compound & space group & case & method & density of states within about 0.4 eV of the Fermi level [states/eV per atom] \\
\hline
TiNb$_3$CN$_3$ & Pm$\bar{3}$m & sulfur-for-carbon substitution, on 1 of 4 sublattice sites & PBEsol & 0.415 \\